GeBi2S4 (space group I-4m2) by DFT (PBEsol) → ΔHf -0.3 eV per atom
orthorhombic GeZr₂O₆ (space group C222, orthorhombic) by DFT (PBEsol) → computed E_gap 4.5 eV
ZrPtS2Se2, sheet, +3.2% biaxial strain in its plane by HSE06@PBE → computed E_gap 1.4 eV
Co4Al3Si (space group R3), +1.6% biaxial strain in the (0001) plane, other dimensions held by DFT-LDA → average DOS within approximately ±0.2 eV of the Fermi level 0.863 states/eV per atom, spin polarisation near the Fermi level -20.27 %, largest atomic spin magnetic moment 0.546 μB